DFT results

crystal  symmetry  method  result
As₆NiRu  C2/m  DFT (r2SCAN)  number of 4p electrons per arsenic atom in filled states 3.3; arsenic 4p band centre (filled states only, Fermi level at zero) -3.62 eV
MgNa₄Si₂Te₆  C2  r2SCAN+rVV10  electron effective mass along b 0.50 m_e; effective mass mn* for electrons 14° away from [101] 0.52 m_e; effective mass mn* for electrons 10° away from [101̄] 2.4 m_e